{"formula": "amorphous In-Ga-Zn oxide (In:Ga:Zn = 1:1:2)", "case": "O atom (bonded to 1 In, 1 Ga and 1 Zn; 3.67 Å from the defect) at interstitial H (charge -1; as a hydroxyl; nearest metals Zn at 2.5 Å, Zn at 2.6 Å, Ga at 2.7 Å, In at 2.9 Å and Zn at 3.0 Å)", "xc": "HSE06 on r²SCAN geometries", "remark": "such values missed their lab check; a learned potential made the glass; metals trap two of the electrons, and in HSE06 such forms are almost never as stable as charge +1; includes a lasting rearrangement of the glass", "¹⁷O quadrupole coupling constant (C_Q) [MHz]": 3.24}
{"formula": "the aqueous cleavage of the Si-N bond of Si(NHSiH3)(NH2)2-NHSiH3 (a cluster model of silicon nitride) by HO2⁻ (keeping its O-O bond)", "case": "3 further explicit waters, etchant at 1 mol/L, associative path", "xc": "LC-ωPBE-D3(BJ)/SMD//B3LYP-D4", "remark": "this method missed its lab check; ωB97M-V's Si-N barriers are far below those from measured etch rates", "overall free-energy barrier ΔG‡ (25 °C, largest climb from the reactants or any earlier minimum) [kJ/mol]": 56.9, "log10 of the Eyring rate constant per bond (s⁻¹) at 25 °C and 1 M etchant": 2.8}
{"formula": "slab model of the orthorhombic Pca21 ZrO2 (010) surface (free-standing, 6 cation layers)", "case": "Ps ∥ c, clean 2×1 surface supercell, 1 La_Zr and 1 H_i per 54 Å² cell, placed in the surface cation layer", "xc": "one-shot HSE06 on r²SCAN+rVV10 orbitals and geometries", "remark": "the same calculation in r2SCAN+rVV10 missed its lab check; the doped film is only metastable with the dopants in the middle", "segregation energy E_seg relative to the centre of the film (negative if favourable) [eV per La]": -1.692}
{"formula": "(100)-oriented Si0.5Ge0.5 with a bare surface (tilted dimers, p(2×2) superstructure)", "case": "C atom (bonded to H and 2 C, and to Si of the surface) of intact adsorbed RuCp2, areal coverage of 0.82 per square nanometer", "xc": "HSE06 ΔSCF on r²SCAN+rVV10 geometries", "remark": "its lab check passed, but had no case like this; one random arrangement of the alloy; partly dissociated, with a bond stretched by over 18%", "BE(C 1s) relative to E_vac of the surface prior to adsorption (single-line experimental calibration) [eV]": 289.28}
{"formula": "clean Si(001)-2×1, strained by −1.5% in its plane", "case": "reaction Sb (adatom) + Si (top layer) → Sb (top layer) + Si (adatom) (an adatom's exchange into the top layer), 2.29 nm² cell", "xc": "r²SCAN+rVV10", "remark": "not checked against measurements", "reaction energy (ΔE_rxn) [eV]": -0.34}
{"formula": "indium gallium oxide (amorphous, 1 In per 2 Ga)", "case": "O atom (bonded to 2 In and 1 Ga at 1.91 to 2.05 Å), pristine structure from quench run 3", "xc": "r²SCAN", "remark": "such values missed their lab check; a learned potential made the glass", "¹⁷O quadrupole coupling constant (C_Q) [MHz]": 5.21, "asymmetry parameter of the nuclear quadrupole interaction": 0.24}
{"formula": "beta-gallium sesquioxide", "case": "Ga-site Ir, at the Ga site with 6 O neighbors (average distance 2.00 Å), spin moment 1 μB in the +1 charge state and 0 μB in the 0 charge state", "xc": "HISS", "remark": "the host also self-traps holes; such values missed their lab check", "emission linewidth at 0 K for hole capture by the 0 charge state [eV]": 0.53}
{"formula": "gallium zinc oxide (amorphous, 2 Ga per 1 Zn)", "case": "O atom (bonded to 3 Ga; 3.19 Å from the defect) at an O vacancy holding one H (charge -1; as H on metal; the missing O was bonded to 3 Ga; nearest metals Ga at 1.6 Å, Ga at 1.7 Å, Ga at 2.2 Å, Zn at 3.3 Å and Ga at 3.5 Å)", "xc": "r²SCAN", "remark": "not checked against measurements; a learned potential made the glass; metals trap two of the electrons; without the cell's charged background, about 0.2 eV higher per unit of positive charge; with the core hole its sign may differ", "initial-state O 1s binding energy relative to the average for oxygen in the defect-free film [eV]": 0.26, "O 1s binding energy shift in the initial-state approximation, relative to the same atom without the defect [eV]": -0.48}
{"formula": "gallium zinc oxide (amorphous, 1 Ga per 1 Zn)", "case": "O atom (bonded to 2 Ga and 1 Zn at 1.83 to 1.93 Å), pristine structure from quench run 6", "xc": "HSE06 on r²SCAN geometries", "remark": "such values missed their lab check; a learned potential made the glass", "¹⁷O quadrupole coupling constant (C_Q) [MHz]": 4.40}
{"formula": "transition state in the aqueous cleavage of the Ti-O bond of TiF3-OSi(OH)3 (a cluster model of a silicate of Ti) by acid hydrolysis with H3O⁺", "case": "3 further explicit waters, etchant at 1 mol/L, hydrolysis; at this point: Ti-O breaks", "xc": "B3LYP-D4/C-PCM", "r(Ti–O_leaving) [Å]": 3.015, "unsigned wavenumber of the imaginary mode [cm^-1]": 65}
{"formula": "Ru (elemental ruthenium)", "sg": "P6_3/mmc", "case": "substitutional-interstitial Mo-C pair (Mo on the Ru site), separated by 3.60 Å, 2 host atoms adjacent to both, 6 Ru around C, 96-site supercell", "xc": "RPBE on rescaled r²SCAN geometries", "remark": "not checked against measurements", "pair binding energy (positive when binding is favorable) [eV]": 0.037}
{"formula": "reaction Rh(EtCp)* → Rh(cyclo[C(CHCH3)CHCHCHCH])* + H* on Rh(100)", "xc": "r²SCAN+rVV10//rev-vdW-DF2", "remark": "this method puts whole depositions too far uphill; an adsorbate's ring lies on the surface, and has nearly left its metal", "reaction energy with each species adsorbed separately [eV]": -0.80}
{"formula": "overall reaction MoCl4(g) + 10 SiH2Cl2(g) = MoSi2(s) + 8 SiHCl3(g) + 6 H2(g)", "xc": "ωB97M-V with measured sublimation enthalpies and rev-vdW-DF2's formation energy of the solid", "remark": "this method missed its lab check", "ΔH_298K for the reaction [eV]": -5.84}
{"formula": "a single Al adatom at an A step (with a square microfacet), with In in every second site of its edge, of Al(111)", "xc": "GGA-PBEsol", "remark": "the same calculation in r2SCAN+rVV10 missed its lab check on barriers; the adatom is metastable, as it's lower once it enters or rearranges the surface; the added element's arrangement is assumed", "upper-terrace diffusion barrier (hopping) [eV]": 0.047, "diffusion barrier for hopping along the lower step edge [eV]": 0.300, "activation energy for hopping down over the step edge, starting at the upper edge [eV]": 0.603, "step-edge (Ehrlich–Schwoebel) barrier for interlayer hopping, descent saddle minus terrace saddle [eV]": 0.561, "downhill exchange barrier at the step, from the upper edge [eV]": 0.077, "E_ES (exchange), descent saddle relative to terrace saddle [eV]": 0.034}
{"formula": "one He atom on free-standing monolayer 1H-WS2 with a vacancy of one W and three of its S neighbours (cut from the upper face)", "case": "physisorbed at its equilibrium site on the upper side", "xc": "HSE06-D3(BJ) on r²SCAN+rVV10 geometries", "remark": "the defect has reconstructed, with an atom moved to another site", "calculated Γ-point energy gap E_g in a supercell with 77 sheet atoms [eV]": 1.38}
{"formula": "the reaction Cu(hfac)(vtms)* + H* → Cu(vtms)* + Hhfac* on Cu(111)", "case": "Hhfac: hexafluoroacetylacetone (enol), hfac: hexafluoroacetylacetonate, vtms: vinyltrimethylsilane, SiC5H12", "xc": "r²SCAN+rVV10//rev-vdW-DF2", "remark": "this method puts whole depositions too far uphill", "reaction energy with each species adsorbed separately [eV]": 0.72}
{"formula": "O-vacancy defect near the interface of an amorphous La2O3 film on amorphous SiO2", "case": "layer: amorphous SiO2, distance from interface 1: 0.3 Å, bonded atoms: 2 La + 1 Si", "xc": "HISS", "remark": "one site in one model; a metastable level in HSE06; not converged with the cell's size; the same calculation in HSE06 missed its lab check", "(+2/+1) charge transition level above the a-La2O3 VBM [eV]": 3.18}
{"formula": "A-lanthanum sesquioxide", "case": "La-site C, spin state with total moment 1 μB for defect charge +2 and 0 μB for defect charge +1", "xc": "DD-r²SCAN", "remark": "the same atoms are lower as another defect; such values missed their lab check", "1D effective phonon energy ħΩ, charge +2, +2/+1 CCD [meV]": 22, "relaxation energy in charge state +1, from the equilibrium geometry of charge state +2 [eV]": 1.48, "dimensionless Huang–Rhys coupling constant S for the defect relaxing in charge state +1 from its charge +2 geometry": 53, "1D effective phonon energy ħΩ, charge +1, +2/+1 CCD [meV]": 24, "PL FWHM (0 K, electron capture, initial charge +2) [eV]": 0.54}
{"formula": "MgO (magnesium monoxide)", "case": "Mg-site vanadium, most favourable atomic arrangement for each defect charge", "xc": "r²SCAN", "remark": "the supercell may bias an open shell's anisotropy; not checked against measurements", "lowest principal value of the elastic dipole tensor for q = +2, E_F = E_VBM (positive = expansive) [eV]": 1.5, "middle principal elastic dipole moment at charge +2, Fermi level at VBM (sign convention: positive expands the crystal) [eV]": 2.5, "highest elastic dipole principal value for the defect with charge +2, Fermi level at the top of the valence band (expansion positive) [eV]": 2.5}
{"formula": "Br/1H-MoS2 (one Br atom, free-standing monolayer, one top-side V_S)", "xc": "r²SCAN+rVV10", "remark": "r2SCAN+rVV10 missed the one such barrier measured; bonds of the sheet break open; the atom probably desorbs more easily than it passes", "activation energy for crossing the sheet downward from its landing site [eV]": 8.19, "below-to-above crossing barrier from the landing site [eV]": 6.29}
{"formula": "β-Si3N4(0001) with 6.0 NH2 and 6.0 NH per nm²", "case": "band of the antisymmetric Si-N stretch of NH2 bonded to two Si (one mode per cell) at the reacting site after the step N-MoCl4* + NH3 → N-MoCl3(NH2)* + HCl (earlier: MoCl5 binds at N-H and loses Cl as HCl; one surface proton had also moved), 1.5 nm² cell", "xc": "r²SCAN+rVV10", "remark": "not checked against measurements; the product may have lower forms; less sure, as it couples to atoms that were held", "IR band intensity per simulation cell (electric field along the surface normal) [km/mol]": 1.7}
{"formula": "reaction Ni(tmeda)Cl2* → NiCl2* + tmeda* on Ni/Si-terminated NiSi(111) precovered with 5.2 Cl per nm²", "case": "1.54 nm² cell, tmeda: tetramethylethylenediamine", "xc": "harmonic transition-state theory on r²SCAN+rVV10//rev-vdW-DF2", "remark": "the same calculation in rev-vdW-DF2 missed its lab check on clean surfaces' barriers; the layer rearranges into a higher form than its reference, and a lower one may exist; the search may have missed a lower arrangement of the layer; the path may rise further; any barrier to entering the layer is left out; only an estimate, as no saddle converged; may be too fast, as any rise to the separated fragments isn't counted; may be bound too weakly, as this method favours another spin", "log₁₀ of the reaction probability per gas-surface collision at 300 °C, without blocking by the layer": 0.0}
{"formula": "Ta substituting for Al at the coincidence interface of NiAl(110) with Ru(0001)", "case": "substituting on the most open Al site, one solute atom per 0.93 nm², matched at 8:15 surface cells, rotated by 30°, Ru strained by -0.2% and -2.2%", "xc": "r²SCAN", "remark": "not checked against measurements; an idealized interface, with no sites tried inside the Ru", "impurity segregation energy with respect to a substitutional lattice site in bulk NiAl (negative if bound) [eV]": -0.54}
{"formula": "GaN (hexagonal, P63mc) with 2.78% Hf occupancy on the Ga site (1.2×10²¹ cm⁻³)", "case": "neutral dopants in a periodic supercell, undoped r2SCAN lattice parameters, without SOC", "xc": "TASK on r²SCAN geometries", "remark": "the same calculation in HSE06 missed its lab check", "calculated shift in bandgap energy from the undoped to the doped crystal (host-like band edges) [eV]": 0.036}